compound & space group & case & theory & remark & result \\
\hline
ordered CdSe0.6Te0.4 & R3m & +1.5% [0001] uniaxial strain & DFT-r2SCAN & - & mean atomic volume 31.5 A^3/atom \\
In4P3Bi & Amm2 & in the In4As3Bi lattice & DFT-r2SCAN & without LO-TO splitting & highest optical phonon frequency at Γ 275 cm^-1 \\
NaGeSb & P3m1 & - & DFT-r2SCAN & without LO-TO splitting & highest optical phonon frequency at Γ 227 cm^-1 \\
Pd5Sn & C2/m & +3% biaxial strain in the (010) plane & OFR2 & - & electronic density of states near the Fermi level (within about 0.2 eV) 0.737 states/eV per atom \\
FeCo2AlC & P4/mmm & -1% equibiaxial strain in (100) & DFT-HSE06 & - & electronic density of states near the Fermi level (within about 0.2 eV) 0.071 states/eV per atom; DOS spin polarization near EF 37.25 %; maximum spin magnetic moment on a single atom 2.571 Bohr magnetons \\
WHfSi2 & P21/m & - & DFT-HSE06 & - & mean atomic volume 15.5 A^3/atom \\
SrZn2TeO6 & R-3 & - & DFT-HSE06 & - & electron effective mass m* 0.38 m_0 \\
NbAlN2 & I41/amd & - & DFT-HSE06 & - & mean atomic volume 9.6 A^3/atom \\
MnCu2Ga & Fm-3m & - & DFT-r2SCAN & - & lowest Γ-point phonon frequency excluding acoustic modes (imaginary reported as negative) 146.1 cm^-1 \\
Sc4Al3 & P6/mmm & - & DFT-PBEsol & without LO-TO splitting & highest optical phonon frequency at Γ 379 cm^-1 \\
HfPt2Ge3 & Pm & - & PET-OMat-S (machine-learned potential) & doubtful: it relaxed to a cell whose proportions differ from the given one's by over 8%; without LO-TO splitting & highest optical phonon frequency at Γ 223 cm^-1 \\
BaSr2S3 & P-3m1 & - & PET-OMat-S (machine-learned potential) & - & mean atomic volume 29.7 A^3/atom \\
SrSnF6 & Fm-3m & - & DFT-PBEsol & - & B0 51 GPa \\
Sc3Ag2Ir & P-3m1 & - & PET-OMAD-S (machine-learned potential) & - & polycrystalline transverse sound velocity 2.259 km s⁻¹; ΘD (elastic) 287.8 K \\
Al2SiTe & I-42d & - & DFT-HSE06 & - & calculated minimum vertical band gap 1.591 eV; reciprocal of the direction-averaged inverse hole effective mass 0.262 m_0 \\
Zr6In3C2As & Cm & - & DFT-PBEsol & - & formation energy per atom -0.69 eV atom⁻¹ \\
IrCuPt4 & I422 & in the IrCuAl4 lattice & DFT-PBEsol & - & electronic density of states near the Fermi level (within about 0.2 eV) 1.159 states/eV per atom; intraband plasma frequency ωp (isotropic average) 3.479 eV; free-carrier plasma energy in the ab plane 2.853 eV; unscreened plasma frequency along c 4.475 eV; ρ0λ averaged over transport directions 12.57 10⁻¹⁶ Ω m²; ρ0λ within the basal plane 18.16 10⁻¹⁶ Ω m² \\
cubic antiperovskite Sr3GeO & Pm-3m & - & DFT-r2SCAN & without LO-TO splitting & highest optical phonon frequency at Γ 283 cm^-1 \\
ordered Mg0.75Zn0.25O & I-42m & - & DFT-HSE06 & - & calculated band gap Eg 4.49 eV \\
ordered Hf0.5Ti0.5Sn & P4/mmm & in the HfTiAl2 lattice & HISS & - & calculated band gap Eg 0.00 eV \\
FrK2TaO4 & I-42m & - & PET-MAD-S 1.6 (machine-learned potential) & - & mean atomic volume 22.2 A^3/atom \\
LaCuTe & P-6m2 & in the LaPdTe lattice & DFT-r2SCAN & - & average distance from each atom to its closest neighbor 2.888 Å; avg. NN distance at the Cu site (3 neighbors) 2.640 Å \\
Na2AgBr3 & Immm & - & SevenNet-l3i5+D3(BJ) (machine-learned potential) & - & formation energy per atom -1.33 eV atom⁻¹ \\
Sr2ZnPBi & P21/m & - & DFT-PBEsol & - & mean atomic volume 29.9 A^3/atom \\